{"formula": "NaSi", "sg": "Pm-3m", "xc": "PET-MAD-S 1.6 (machine-learned potential)", "formation energy [eV/atom]": 0.46}
{"formula": "GaInP₂", "sg": "P3m1, no. 156", "xc": "PBE+D3(BJ)", "formation energy [eV/atom]": -0.29}
{"formula": "AgH₂LiO₂", "sg": "Pm, no. 6", "xc": "PBEsol", "formation energy [eV/atom]": -0.96}
{"formula": "HfS₄Zr", "sg": "P3̄m1, no. 164", "xc": "PBE+D3(BJ)", "formation energy [eV/atom]": -1.68}
{"formula": "Cl₂P₂RuW", "sg": "P6̄m2, no. 187", "xc": "PBEsol", "remark": "doubtful: it includes the strain energy of another functional's geometry", "formation energy [eV/atom]": -0.12}
{"formula": "AsGaIn₂P₂", "sg": "Imm2, no. 44", "xc": "PBE+D3(BJ)", "formation energy [eV/atom]": -0.27}
{"formula": "NaTaS3", "sg": "R3c", "xc": "PBE", "formation energy [eV/atom]": -0.95}
{"formula": "PtSe₂Te₂Ti", "sg": "Pm, no. 6", "xc": "PBE", "remark": "doubtful: it includes the strain energy of another functional's geometry", "formation energy [eV/atom]": -0.56}
{"formula": "Ge₃Ni₃PdSi", "sg": "Pm, no. 6", "xc": "PBEsol", "formation energy [eV/atom]": -0.43}
{"formula": "ClF₂La₂Sb", "sg": "P4mm, no. 99", "xc": "r2SCAN", "formation energy [eV/atom]": -3.01}
{"formula": "La₃N₃O₄Ti₂", "sg": "I4̄m2, no. 119", "xc": "LAK", "remark": "doubtful: it includes the strain energy of another functional's geometry", "formation energy [eV/atom]": -2.79}
{"formula": "Mo2HfCN2", "sg": "I4/mmm", "xc": "PBEsol", "formation energy [eV/atom]": -0.59}
{"formula": "CGe₂Pb₃", "sg": "I4̄m2, no. 119", "xc": "PET-OMAD-S (machine-learned potential)", "formation energy [eV/atom]": 0.79}
{"formula": "WMo3Se12", "case": "sheet", "xc": "PBE", "remark": "doubtful: it includes the strain energy of another functional's geometry", "formation energy [eV/atom]": -0.02}
{"formula": "HINaRb", "sg": "P4mm, no. 99", "xc": "PBE", "formation energy [eV/atom]": -0.78}
{"formula": "Al₂CoCu", "sg": "I4/mmm, no. 139", "xc": "PBEsol", "formation energy [eV/atom]": -0.40}
{"formula": "GaNi₂PTi₂", "sg": "R3m, no. 160", "xc": "r2SCAN", "formation energy [eV/atom]": -0.79}
{"formula": "C₈Si₇Ta", "sg": "P3m1, no. 156", "xc": "PBEsol", "remark": "doubtful: it includes the strain energy of another functional's geometry", "formation energy [eV/atom]": -0.15}
{"formula": "ZnNiO2", "sg": "R-3m", "xc": "PBE", "formation energy [eV/atom]": -0.90}
{"formula": "AgNi3Al4", "sg": "P4/mmm", "xc": "PET-OMat-S (machine-learned potential)", "formation energy [eV/atom]": -0.50}
{"formula": "Al₂Ga", "sg": "P3̄m1, no. 164", "xc": "PBE", "formation energy [eV/atom]": 0.02}
{"formula": "As₃Ni₅Si", "sg": "C2/c, no. 15", "xc": "PBE", "formation energy [eV/atom]": -0.14}
{"formula": "TiNbRu2", "sg": "P4/mmm", "xc": "LDA", "remark": "doubtful: it includes the strain energy of another functional's geometry", "formation energy [eV/atom]": -0.48}
{"formula": "FeGa₈Lu₂", "sg": "P4/mmm, no. 123", "xc": "PBE", "formation energy [eV/atom]": -0.41}
{"formula": "Ag₅AuSn₂", "sg": "Pm, no. 6", "xc": "r2SCAN", "formation energy [eV/atom]": -0.01}
{"formula": "AsBrCd₂", "sg": "P3m1, no. 156", "xc": "AM05", "formation energy [eV/atom]": -0.29}
{"formula": "CaRuO3", "sg": "I4/mcm", "xc": "revPBE", "remark": "doubtful: it includes the strain energy of another functional's geometry", "formation energy [eV/atom]": -1.60}
{"formula": "Ge₃Ni₄Pt₄Ti₅", "sg": "Pm, no. 6", "xc": "PBEsol", "formation energy [eV/atom]": -0.63}
{"formula": "Ge₄SeSnTe₄", "sg": "Cm, no. 8", "xc": "LDA", "formation energy [eV/atom]": -0.18}
{"formula": "GaSbSeTe₂", "sg": "R3m, no. 160", "xc": "PBE+D3(BJ)", "formation energy [eV/atom]": -0.21}
{"formula": "CrFeTlZn", "sg": "P4mm, no. 99", "xc": "PBE+rVV10L", "remark": "not the ground state", "formation energy [eV/atom]": 0.47}
{"formula": "FeMnO₆Pb₂", "sg": "P4/mmm, no. 123", "xc": "PBE", "remark": "doubtful: it includes the strain energy of another functional's geometry", "formation energy [eV/atom]": -1.39}